Ca5Ge2N6 (C2/c), electrons by HSE06 with spin–orbit coupling -> peak thermoelectric power factor per relaxation time at 300 K 2.3 ×10¹⁰ W/(m K² s), peak thermoelectric power factor per relaxation time at 600 K 6.3 ×10¹⁰ W/(m K² s), peak thermoelectric power factor per relaxation time at 900 K 11 ×10¹⁰ W/(m K² s)